surface reaction CH3OH_ads → CH3O_ads + H_ads on Mo(110) with 3.6 × 10¹⁴ cm⁻² of preadsorbed PF3, lateral cell area: 1.12 nm²
functional: rev-vdW-DF2
TS O···H distance (bond cleavage): 1.21 Å
imaginary frequency of the transition state (magnitude, rigid slab): 1224 cm-1
Bader charge on the adsorbate in the transition state (net): -0.31 e
ΔZPE‡ (forward): -0.21 eV

splitting of surface-bound HCOOH into surface-bound HCOO and H on the rhodium (211) surface already carrying 1.7 cyclopentadienyl ligands per square nanometer, lateral cell area: 1.78 nm²
functional: rev-vdW-DF2
remark: the search may have missed a lower arrangement of the layer
TS O···H distance (bond cleavage): 1.46 Å
imaginary frequency of the transition state (magnitude, rigid slab): 529 cm-1
Bader charge on the adsorbate in the transition state (net): -0.37 e
ΔZPE‡ (forward): -0.19 eV